Formula & Case & Method & Shortest Cu–Cu bond [Å] & Longest Cu–Cu bond [Å] & Surface–adsorbate Cu–O bond length [Å] \\
\hline
clean Cu(111) surface & surface Cu atom (bonded to 9 Cu, and to O of the adsorbate; 0.1 Å above the adsorbate-free surface's top heavy atom) beside intact adsorbed MeCHO, adsorbed at a surface density of 1.14 × 10¹⁴ per cm² & r2SCAN+rVV10 & 2.54 & 2.57 & 2.13 \\